When orthorhombic Be2As2O7 (Imm2) is calculated with HSE06, the theoretical bandgap energy is 3.62 eV.